First-principles data

C4H12AuN (No. 129) by r2SCAN+rVV10 -> N 2p electron count per atom (filled states) 2.3, DOS-weighted average of E − E_VBM over occupied N 2p states -7.30 eV, H 1s electron count per atom (filled states) 0.7, DOS-weighted average of E − E_VBM over occupied H 1s states -6.50 eV, Au 5d electron count per atom (filled states) 9.9, DOS-weighted average of E − E_VBM over occupied Au 5d states -1.15 eV
La3GeBi (No. 63) by r2SCAN+rVV10 -> Ge 4p electron count per atom (filled states) 2.9, mean energy of the filled germanium 4p states measured from the Fermi level -1.65 eV, Bi 6s electron count per atom (filled states) 1.6, mean energy of the filled bismuth 6s states measured from the Fermi level -10.79 eV, Bi 6p electron count per atom (filled states) 3.7, mean energy of the filled bismuth 6p states measured from the Fermi level -2.36 eV
CaAl2P2 (No. 194) by r2SCAN -> Al 3p electron count per atom (filled states) 1.9, P 3p electron count per atom (filled states) 4.3, DOS-weighted average of E − E_VBM over occupied P 3p states -3.61 eV
Rb4(O2)3 (No. 43) by r2SCAN -> Rb 4p electron count per atom (filled states) 6.0, mean energy of the filled rubidium 4p states measured from the Fermi level -11.10 eV, O 2p electron count per atom (filled states) 4.4, mean energy of the filled oxygen 2p states measured from the Fermi level -4.05 eV
K2SrThTe4 (No. 10) by r2SCAN+rVV10 -> K 3p electron count per atom (filled states) 6.0, DOS-weighted average of E − E_VBM over occupied K 3p states -13.47 eV, Th 6d electron count per atom (filled states) 2.3, Th 5f electron count per atom (filled states) 0.6, DOS-weighted average of E − E_VBM over occupied Th 5f states -0.85 eV, Te 5s electron count per atom (filled states) 1.8
RbTaMoO6 (No. 74) by r2SCAN -> Rb 4p electron count per atom (filled states) 6.0, DOS-weighted average of E − E_VBM over occupied Rb 4p states -9.05 eV, Ta 5d electron count per atom (filled states) 2.3, DOS-weighted average of E − E_VBM over occupied Ta 5d states -3.34 eV, Mo 4d electron count per atom (filled states) 3.3, DOS-weighted average of E − E_VBM over occupied Mo 4d states -4.14 eV
C6H12N2O4 (No. 4) by r2SCAN+rVV10 -> N 2p electron count per atom (filled states) 3.9, DOS-weighted average of E − E_VBM over occupied N 2p states -5.99 eV
YGaCl4 (No. 15) by r2SCAN+rVV10 -> Y 4d electron count per atom (filled states) 1.6, Ga 4s electron count per atom (filled states) 1.9, DOS-weighted average of E − E_VBM over occupied Ga 4s states -2.26 eV, Ga 4p electron count per atom (filled states) 0.8, Cl 3p electron count per atom (filled states) 5.4, DOS-weighted average of E − E_VBM over occupied Cl 3p states -2.44 eV
Mo3Se2S2 (No. 1) by r2SCAN -> Mo 4d electron count per atom (filled states) 5.2, mean energy of the filled molybdenum 4d states measured from the Fermi level -2.82 eV, Se 4p electron count per atom (filled states) 4.3, mean energy of the filled selenium 4p states measured from the Fermi level -3.16 eV, S 3p electron count per atom (filled states) 4.4, mean energy of the filled sulfur 3p states measured from the Fermi level -4.19 eV
CaGeO3 (No. 2) by r2SCAN -> Ge 4s electron count per atom (filled states) 0.6, DOS-weighted average of E − E_VBM over occupied Ge 4s states -6.78 eV, Ge 4p electron count per atom (filled states) 1.0, DOS-weighted average of E − E_VBM over occupied Ge 4p states -3.64 eV, O 2p electron count per atom (filled states) 5.1, DOS-weighted average of E − E_VBM over occupied O 2p states -1.87 eV
ordered Ba0.5Ca0.5Au2In (No. 166) by r2SCAN -> Ba 5p electron count per atom (filled states) 6.0, mean energy of the filled barium 5p states measured from the Fermi level -13.85 eV, Au 5d electron count per atom (filled states) 9.7, mean energy of the filled gold 5d states measured from the Fermi level -4.66 eV, In 5s electron count per atom (filled states) 1.5, mean energy of the filled indium 5s states measured from the Fermi level -5.71 eV
CrZn7 (No. 225) by r2SCAN -> Cr 3d electron count per atom (filled states) 5.5, mean energy of the filled chromium 3d states measured from the Fermi level -1.97 eV, Zn 3d electron count per atom (filled states) 10, mean energy of the filled zinc 3d states measured from the Fermi level -7.84 eV
Nb4Fe2C (No. 227) by r2SCAN -> Nb 4d electron count per atom (filled states) 4.2, mean energy of the filled niobium 4d states measured from the Fermi level -2.36 eV, Fe 3d electron count per atom (filled states) 6.6, mean energy of the filled iron 3d states measured from the Fermi level -2.62 eV, C 2p electron count per atom (filled states) 3.2, mean energy of the filled carbon 2p states measured from the Fermi level -4.01 eV
Cs5AuPoO2 (No. 123) by r2SCAN+rVV10 -> Cs 5p electron count per atom (filled states) 5.9, DOS-weighted average of E − E_VBM over occupied Cs 5p states -9.15 eV, Au 5d electron count per atom (filled states) 9.4, DOS-weighted average of E − E_VBM over occupied Au 5d states -3.62 eV, Po 6p electron count per atom (filled states) 5.3, DOS-weighted average of E − E_VBM over occupied Po 6p states -1.10 eV
Rb2PtAuO4 (Amm2) by r2SCAN -> Rb 4p electron count per atom (filled states) 6.0, DOS-weighted average of E − E_VBM over occupied Rb 4p states -10.40 eV, Pt 5d electron count per atom (filled states) 8.0, DOS-weighted average of E − E_VBM over occupied Pt 5d states -2.72 eV, Au 5d electron count per atom (filled states) 8.7, DOS-weighted average of E − E_VBM over occupied Au 5d states -4.74 eV
LaMg2Ga6 (P6/mmm) by r2SCAN -> Ga 4p electron count per atom (filled states) 2.5, mean energy of the filled gallium 4p states measured from the Fermi level -3.04 eV